Computed values

trigonal Ir2In3(0001) slab (P-3m1, #164), 11.0 Å film | DFT-LDA | theoretical band gap Eg: 0.00 eV
Sr2ZrTiO6 (C2/m), neutral Ti-on-Zr antisite, 40-atom cell | vdW-DF-cx | theoretical widest band gap in the vicinity of the Fermi level: 2.263 eV | theoretical ε(lowest unoccupied) − ε(highest occupied): 2.263 eV
1T-niobium disulfide, Ta substituting for Nb, 1 in 9 | r²SCAN+D3(BJ) | unit-cell parameter a: 3.372 Å | lattice parameter c: 5.880 Å | average distance from the dopant site to its 6 nearest neighbors: 2.447 Å | ΔV/V (per-atom volumes): 0.197 %
ZrO2 (Pca21), Ca substituting for Zr, 25% Ca | PBEsol+SOC | M_tot per cell: 2 Bohr magnetons | highest spin moment of any atom: 0.498 Bohr magnetons | magnitude of the largest atomic orbital magnetic moment: 0.005 Bohr magnetons
tetragonal ordered Nb2W2.5Mo0.5(101) slab (P4/mmm, #123), 12.5 Å film | SevenNet-l3i5 (machine-learned potential) | surface formation energy: 3.78 J/m2
hexagonal HfTe(11-20) slab (P-6m2, #187), 9.2 Å film | DFT-LDA | theoretical band gap Eg: 0.00 eV
cubic AuZnGe (F-43m, #216), Ag substituting for Au, 1 in 8 | PET-OMat-S (machine-learned potential) | substitution energy E_sub: 0.76 eV
BaSrW2O8 (I-4m2), (100) surface, 7.8 Å film | HSE06 hybrid DFT | theoretical smallest direct gap: 6.367 eV
monoclinic Sc6HfTi3N8 (Cm, #8) | GAM (remark: doubtful: it includes the strain energy of another functional's geometry) | heat of formation: -1.03 eV/atom
tetragonal Hf2PdH2 (I4/mmm, #139) | PET-MAD-S 1.6 (machine-learned potential) | average volume per atom: 12.4 Å³ per atom
monoclinic Pd7Cu3 (C2/m, #12), neutral Pd monovacancy (site 1 of 4), 30-atom cell, Pd-rich | r2SCAN meta-GGA | defect formation enthalpy ΔHf: 1.27 eV
triclinic RbMnO2 (P-1, #2) | HSE06 hybrid DFT (remark: not the ground state) | heat of formation: -1.77 eV/atom
tetragonal CrGeO4(110) slab (I41md, #109), 8.8 Å film | DFT-LDA | vacuum work function: 6.62 eV
MoRu3Al2 (P4/mmm), (110) surface, 8.4 Å film | r2SCAN meta-GGA | average distance from each atom to its closest neighbor: 2.551 Å | film thickness (nucleus to nucleus): 6.605 Å | separation of the closest pair of atoms: 2.461 Å
triclinic Cs3CuF6 (P-1, #2) | r2SCAN meta-GGA | highest spin moment of any atom: 1.224 Bohr magnetons
tetragonal MnFeCo2Ni4 (P-4m2, #115), Cu substituting for Mn, 1 in 4 | MACE-MPA-0 (machine-learned potential) | substitution energy E_sub: 0.52 eV